| Compound | Symmetry | System | Functional | Remark | Result |
|---|---|---|---|---|---|
| w-ZnO:Mg with Mg at 66.7% of cation sites | - | stress-free, Mg32Zn16O48 SQS supercell, one configuration, monodomain | r²SCAN+rVV10 | not checked against measurements | stress-form piezoelectric constant (e33) 1.66 C/m2; stress-form piezoelectric constant (e31) -0.68 C/m2; stress-form piezoelectric constant (e15) -0.44 C/m2; substrate-clamped piezoelectric coefficient (e31,f) -1.73 C/m2 |
| Si0.5Ge0.5(100)-(2×1) slab with one Cl adsorbed on each atom of the surface dimers | - | reaction SiH2Cl2 → SiH2Cl* + Cl* (opening one of the surface's Si-Ge bonds), 1.22 nm² of surface per supercell | ωB97M-V//r²SCAN+rVV10 | not checked against measurements; one random arrangement of the alloy | E(adsorbed products) − E(separated reactants) 1.13 eV |
| gas-phase reaction HCl + Si(NH2)(OSiH3)3 → NH3 + SiCl(OSiH3)3 | - | second reactant: a molecular model of an amino group on oxide; surface modeled: silicon oxynitride | transition-state theory with Eckart tunneling on ωB97M-V//ωB97X-D3(BJ) | not checked against measurements; overstated, as the saddle lies below the reactants | log10 of the high-pressure-limit rate constant (cm³ molecule⁻¹ s⁻¹) at 100 °C -15.9; log10 of the high-pressure-limit rate constant (cm³ molecule⁻¹ s⁻¹) at 200 °C -15.6; log10 of the high-pressure-limit rate constant (cm³ molecule⁻¹ s⁻¹) at 300 °C -15.4; log10 of the high-pressure-limit rate constant (cm³ molecule⁻¹ s⁻¹) at 400 °C -15.3 |
| O_Ta defect at a depth of 0.9 Å in N-terminated ε-TaN(10-11) | - | off-site relaxation of O | rev-vdW-DF2 | this method missed its lab check on pure metals; a host atom moved far off its site; metastable, as the impurity lies over 1 eV lower away from the site | reaction energy for substituting O for Ta, consuming H2O(g) and releasing H2(g) and Ta(s) 2.43 eV |
| the aqueous cleavage of the Si-O bond of Si(OSiH3)(OH)2-OSiH3 (a cluster model of SiO2) by F⁻ with NH4⁺ | - | 3 further explicit waters, etchant at 1 mol/L, its parts already together, an alternative to the lowest path found, associative path | r²SCAN-D4/SMD//B3LYP-D4 | this method missed its lab check | Gibbs free energy barrier at 25 °C (largest rise from the reactants or any preceding minimum) 64.1 kJ mol⁻¹ |
| N occupying the oxygen site in a-InGaZnO4 | - | charge 0, with N bonded to Ga at 1.93 Å, Zn at 1.99 Å, In at 2.17 Å | r2SCAN | a learned potential made the glass | Bader charge q_Bader of that N -1.13 e |
| the reaction CH3C(C)CH2* → CH3C(C)CH* + H* on Mo(110) | - | - | optB88-vdW//rev-vdW-DF2 | not checked against measurements | reaction energy at infinite separation of the adsorbed species -0.46 eV |
| the aqueous cleavage of the Si-Ge bond of Si(GeH3)2F-GeH3 (a cluster model of SiGe) by F⁻ | - | 3 further explicit waters, etchant at 1 mol/L, associative path | PBE0-D3(BJ)/SMD//B3LYP-D4 | this method missed its lab check; ωB97M-V's barriers for Ge and SiGe are far above those from measured etch rates | Gibbs free energy barrier at 25 °C (largest rise from the reactants or any preceding minimum) 62.7 kJ mol⁻¹; log₁₀(k_TST/s⁻¹) per bond (25 °C, [etchant] = 1 M) 1.8 |
| ScAl3 | Pm-3m, cubic | Fe substitutional on Al | PBEsol on r²SCAN geometries | not checked against measurements | E_sol(Fe), μ_Fe = E_bulk(Fe), μ_Al = E_bulk(Al) 0.47 eV |
| Pt(111) without adsorbates | - | one impact of a neutral 6.8 eV Xe atom, incidence angle 30° from the surface normal, impact parameters 0.97 and 1.60 Å to two top-layer Pt atoms, slab at 0 K | r²SCAN molecular dynamics | one trajectory, not a mean | final KE of the retained atoms (t = 393 fs) 1.55 eV; net potential energy gained by the end of the 393 fs simulation 1.58 eV; dissipated energy E_diss from damping that mimics the surrounding solid (end of run, 393 fs) 0.91 eV |
| In-Ga-Zn oxide (amorphous, 4:2:3 metal atomic ratio) | - | O atom (bonded to 2 In and 2 Zn; 3.98 Å from the defect) at an O vacancy (charge +2; the missing O was bonded to 2 In, 1 Ga and 1 Zn; nearest metals Zn at 2.0 Å, In at 2.2 Å, Ga at 2.3 Å, In at 2.6 Å and Zn at 3.1 Å) | LAK on r²SCAN geometries | such values missed their lab check; a learned potential made the glass | nuclear quadrupole coupling constant C_Q of ¹⁷O -2.45 MHz |
| bare W(100) | - | one impact of a neutral 25 eV He atom, incident along the normal, on a line that passes 1.29 Å from W at the top and 1.64 Å from W at the top, slab at 0 K | r²SCAN molecular dynamics | one trajectory, not a mean | final KE of the retained atoms (t = 128 fs) 3.14 eV; net potential energy gained by the end of the 128 fs simulation 1.81 eV; dissipated energy E_diss from damping that mimics the surrounding solid (end of run, 128 fs) 0.17 eV |